First-principles data

DFT-HSE06 run on (101) tetragonal PdAg4Zn5 surface (space group No. 123), slab thickness = 6.0 Å finished: E_vac − E_F = 4.0 eV
SevenNet-0 (machine-learned potential) run on TaCrN (space group P31m) finished: incompressibility = 272 GPa
BEEF-vdW run on Mg2Cu (space group Fddd), (010) surface, 8.9 Å film finished: E_vac − E_F = 3.9 eV
BEEF-vdW run on orthorhombic SrPdCuAsSb (space group No. 67), P_As center, 1/6 substitution finished: electronic density of states near the Fermi level (within about 0.4 eV) = 0.440 states/eV per atom
PBEsol+DMFT run on tetragonal CoPt3Ni4 (space group No. 123), Fe_Pt center (site 1 of 2), 16.7% Fe-doped finished: largest screened d-shell local moment in the paramagnetic phase = 2.743 Bohr magnetons, max. d-shell μ_inst = 2.920 Bohr magnetons
HSEsol run on (10-10) hexagonal MgCuAs surface (space group No. 186), slab thickness = 10.6 Å finished: VBM depth below vacuum = 4.5 eV
MGGAC run on Cd6Se5Te (space group Pm) finished: calculated width of the largest electronic gap close to E_F = 1.517 eV, calculated E_gap (HOMO-LUMO) = 1.517 eV
DFT-r2SCAN run on cubic SrGd2O4 (space group No. 227), K_Sr center, 1/4 substitution finished: total magnetization of the cell = 55 Bohr magnetons, maximum local spin moment = 6.732 Bohr magnetons
SCAN+rVV10 run on (001) tetragonal VCuAl surface (space group No. 129), slab thickness = 8.4 Å (remark: doubtful: it includes the strain energy of another functional's geometry) finished: surface energy = 2.0 J m⁻²
DFT-PBEsol run on tetragonal ThAsS (space group No. 129), C_i^0 center, 24-atom supercell finished: electronic density of states near the Fermi level (within about 0.4 eV) = 0.268 states/eV per atom
DFT-r2SCAN run on monoclinic ZrPS (space group No. 12), Zr_i^0 center, 30-atom supercell finished: electronic density of states near the Fermi level (within about 0.4 eV) = 0.201 states/eV per atom
MS-PBEl run on MgSc4Ag2Zn (space group R-3m), Pb substituting for Mg, 1 in 4 finished: electronic density of states near the Fermi level (within about 0.4 eV) = 0.849 states/eV per atom
DFT-r2SCAN run on monoclinic SnGe5Se3Te3 (space group No. 8), Va_Ge^0 center (site 1 of 5), 36-atom cell, chemical potentials of the pure elements finished: E_form = 0.5 eV
DFT-PBEsol run on hexagonal CrCoGe (space group No. 194), As_Ge center, 1/12 substitution finished: a = 4.043 Å, cell length c = 5.013 Å, average distance from the dopant site to its 11 nearest neighbors = 2.533 Å, relative change in mean atomic volume = 0.036 %
DFT-PBEsol run on tetragonal Ti2VCN2 (space group No. 139) (remark: without LO-TO splitting) finished: maximum zone-center phonon frequency (no LO-TO splitting) = 699 1/cm
DFT-r2SCAN run on monoclinic YSc4GaN6 (space group No. 10), Va_N^0 center (site 1 of 4), 24-atom supercell finished: mean outward relaxation of the nearest neighbours around the defect = 0.070 Å, maximum atomic displacement in the host lattice = 0.177 Å